Hf0.5Zr0.5O2 with the tetragonal P42/nmc structure, ε_xx = ε_yy = +3% referred to the polar phase's (101) plane, this phase's own lowest-energy orientation, one SQS realization, Hf16Zr16O64 by LDA (remark: the same calculation in r2SCAN+rVV10 missed its lab check; the tetragonal cell is distorted, and is tetragonal only on average) → total energy difference with respect to the Pca2_1 ferroelectric film 4.7 meV per formula unit
fragmentation of adsorbed SiH3N(CH3)2 into adsorbed SiH2N(CH3)2 and one hydrogen adatom on the Si-terminated (111) face of C54 TiSi2 precovered with chlorine at an areal density of 10.3 atoms/nm², lateral cell area: 1.36 nm² by rev-vdW-DF2 (remark: this method missed its lab check on clean surfaces' barriers; the layer has a lower arrangement that the search missed; the surface itself rearranges; counts from the reactant's rearranged layer; the top may be too high, as its layer is in a higher form than the reactant's; may include a further rebuilding of the surface; it binds differently on the clean surface) → ΔE_a,app (covered − clean), with gas-phase reference states 1.95 eV
rutile germanium dioxide in P42/mnm, tetragonal, N atom occupying an O lattice site complexed with a missing O atom (N_O–v_O), charge 0, spin 1/2, about C2v symmetry, nucleus: Ge with 1 N at 1.88 Å and 5 O at 1.90 to 1.98 Å, 6.25 Å from the atom with the most spin by r²SCAN on HSE06 geometries (remark: this charge is never the stable one) → germanium-73 quadrupole coupling constant (QCC) -14.1 MHz, Voronoi atomic spin population ρ 0.026 electrons
oxygen-vacancy–hydrogen complex near the interface of an amorphous HfO2 film on amorphous Al2O3, 0.1 Å deep in a-Al2O3, measured from interface 1 by r²SCAN (remark: one site in one model; a lower structure may be missing; the passivant doesn't stay bonded at the defect; its depth differs with its charge; not checked against measurements) → passivation reaction energy referenced to H2 molecules, with the Fermi level at mid-gap of amorphous HfO2 (negative = exothermic) -0.27 eV
interstitial H near the interface of amorphous Al2O3 on β-Ga2O3(-201), 0.2 Å into the β-Ga2O3 from interface 1, bonded to 1 O at charge +1, bonded to 3 Al at charge -1 by TASK (remark: one site in one model; one charge is only metastable; includes a wider rearrangement of the stack; not converged with the cell's size; the same calculation in HSE06 missed its lab check) → defect transition energy (+1/0) measured upward from the top of the β-Ga2O3 valence band 5.60 eV
Cu (copper) in Fm-3m, cubic, indium atoms randomly occupying copper lattice sites, N_defects/N_sites = 5.8/100 by r²SCAN on PBEsol geometries → approximate relative contribution of copper to the PDOS at E_F 93 %, approximate relative contribution of indium to the PDOS at E_F 7 %
reconstructed adsorbate-free β-Si3N4(0001), one impact of a neutral 25 eV Br atom, normal incidence, aimed 0.1 Å from the highest Si atom, along a line passing 0.10 Å from Si 0.6 Å below the top and 1.66 Å from N at the top, slab at 0 K by RPBE on r²SCAN geometries (remark: not checked against measurements; one trajectory, not a mean; too near zero to tell its sign) → lasting ΔE: relaxed slab with Br and whatever it lost, at rest, minus pristine slab and free Br -0.05 eV
MoSi2 (molybdenum disilicide), [1-10] step on the (110) surface, C11b structure, unreconstructed, one layer high by LDA on rescaled PBEsol geometries (remark: not checked against measurements; not converged with the slab's thickness or the k-mesh; fitted to a few narrow terraces) → step-step interaction coefficient A (energy per unit length A/w², terrace width w) -750 meV Å
adsorbate-free Mo(110), C atom (bonded to O and 3 C; C-O 1.44 Å, C-C 1.53 Å; one of 3 alike) of intact adsorbed Hf(OtBu)4, at a coverage of 0.65/nm² by PBEsol ΔSCF on r²SCAN+rVV10 geometries (remark: its lab check passed, but had no case like this) → C 1s binding energy (referenced to the Fermi level, calibrated to one measured line) 286.83 eV
4H-silicon carbide in P63mc, hexagonal, vanadium atom occupying a Si lattice site complexed with a missing C atom, 4H polytype, charge +2, spin 1/2, on the hexagonal site of C and the quasi-cubic site of Si, about Cs symmetry, nucleus: Si with 3 C at 1.84 to 1.86 Å, 2.94 Å from the atom with the most spin by PBEsol on HSE06 geometries → Voronoi atomic spin population ρ 0.025 electrons
Cu(P(CH3)3)(acac) adsorbed on Al/Cu-terminated θ-CuAl2(101), acac: acetylacetonate by RPBE//rev-vdW-DF2 (remark: the same calculation in rev-vdW-DF2 missed its lab check; some starts fell apart, so it may be short-lived) → E_ads (negative if bound) -0.89 eV, formation energy relative to Cu(s), CH4(g), H2O(g), PH3(g) and H2(g) 7.22 eV
amorphous mixed oxide of indium, gallium and zinc in the atomic proportions 1:2:1, Ga atom (bonded to 4 O; 3.50 Å from the defect) at an O vacancy holding one H (charge -1; as H on metal; the missing O was bonded to 1 In, 1 Ga and 1 Zn; nearest metals In at 1.6 Å, Zn at 1.9 Å, Ga at 2.1 Å, Ga at 3.1 Å and Ga at 3.3 Å) by HSE06 on r²SCAN geometries (remark: such values missed their lab check; a learned potential made the glass; it may ionize in a larger cell; metals trap two of the electrons, and in HSE06 such forms are almost never as stable as charge +1; includes a lasting rearrangement of the glass; the sign means little, as η is near 1) → nuclear quadrupole coupling constant C_Q of ⁷¹Ga 14.2 MHz